monoclinic Ba1 Cu1 Se3 Sn1 (space group P21/m), +1% equibiaxial strain in (010); r²SCAN; first-shell Se bond distance (max.) 2.904 Å; out-of-plane strain normal to (010) -0.658 %
monoclinic HfSe3 (hafnium triselenide) (space group P21/m), uniaxial strain ε = -1% along [100]; HSE06+D3; first-shell Se bond distance (max.) 2.836 Å; average transverse strain 0.099 %
monoclinic ordered Mg0.5Zn0.5Pb2SnSe2S2 (space group Pm), under an applied pressure of 8 GPa; PBEsol; first-shell Se bond distance (max.) 2.973 Å; relative change in volume ΔV/V_0 -11.34 %
orthorhombic ordered W0.75Mo0.25Se1.5Te0.5 (space group Pmm2); r²SCAN+D3(BJ); first-shell Se bond distance (max.) 2.543 Å